Ti(0001)/w-ZnO(0001)/Ti(0001) junction in short circuit, 8 cation planes thick, hcp Ti strained to fit the film, single domain; RPBE on r2SCAN+rVV10 geometries (remark: the same calculation in HSE06 missed its lab check; an electrode reconstructed; an interface reacted; carriers spilled into the film in r2SCAN+rVV10, so barriers and fields reflect a pinned band edge, not the interface); electron barrier (interface that the polarization points away from): -0.89 eV; electron barrier (interface that the polarization points toward): -0.31 eV; hole barrier (interface that the polarization points away from): 1.80 eV; hole barrier (interface that the polarization points toward): 1.22 eV
T-phase (P4mm) BaTiO3 (001) layer between two grounded Cr (001) contacts, 16 cation planes thick, ending in TiO2 below and BaO above, bcc Cr strained to fit the film, abrupt single-domain model, polarized away from the top interface; r2SCAN+rVV10 (remark: the same calculation in HSE06 missed its lab check; carriers spilled into the film in r2SCAN+rVV10, so barriers and fields reflect a pinned band edge, not the interface; electrons in the film probably pin an interface's barrier); electron barrier (interface that the polarization points away from): -0.44 eV; electron barrier (interface that the polarization points toward): 0.01 eV; hole barrier (interface that the polarization points away from): 2.67 eV; hole barrier (interface that the polarization points toward): 2.23 eV
a shorted capacitor of wurtzite Al0.67Sc0.33N (0001) between Mo(110) electrodes, 8 cation planes thick, ordered alloy with zigzag chains of the rarer cation, bcc Mo strained to fit the film, abrupt single-domain model, with 1/3 N removed for each outermost cation at its top interface, polarized away from the top interface; r2SCAN+rVV10 (remark: the same calculation in HSE06 missed its lab check); electron barrier (interface that the polarization points away from): 0.84 eV; electron barrier (interface that the polarization points toward): 1.45 eV; hole barrier (interface that the polarization points away from): 2.50 eV; hole barrier (interface that the polarization points toward): 1.89 eV
short-circuited TiN(111)/Hf0.5Zr0.5O2(001)/TiN(111) capacitor with a polar Pca2_1 film and Ti-terminated electrodes, 8 cation planes thick, ordered alloy, rock-salt TiN strained to fit the film, abrupt single-domain model, polarization counted from cubic fluorite, with 1/2 N added for each outermost cation at its top interface, polarized toward the top interface; PBEsol with a finer k-mesh on r2SCAN+rVV10 geometries (remark: the same calculation in HSE06 missed its lab check; a band edge is near the Fermi level in r2SCAN+rVV10, so carriers may spill into the film; electrons in the film probably pin an interface's barrier); electron barrier (interface that the polarization points toward): 0.25 eV
TiN(001)/P4mm-PbZr0.5Ti0.5O3(001)/TiN(001) capacitor under short-circuit boundary conditions, 17 cation planes thick, ending in (Zr,Ti)O2, ordered alloy, rock-salt TiN strained to fit the film, abrupt single-domain model; spin-polarized r2SCAN+rVV10 on geometries relaxed without spin (remark: the same calculation in HSE06 missed its lab check; the electrode is strained by up to 5.5%; carriers spilled into the film in r2SCAN+rVV10, so barriers and fields reflect a pinned band edge, not the interface); electron barrier (interface that the polarization points away from): 0.22 eV; electron barrier (interface that the polarization points toward): -0.27 eV; hole barrier (interface that the polarization points away from): 2.58 eV; hole barrier (interface that the polarization points toward): 3.08 eV